First-principles data

crystal; space group; method; result
Mg4Au2Zn; R-3m; mBEEF; density of electronic states g(E) within roughly 0.4 eV on either side of the Fermi level 0.274 states/eV per atom
Ac1 Bi2 Li3; #164; PET-MAD-S 1.6 (machine-learned potential); atomic volume 26.1 Å3/atom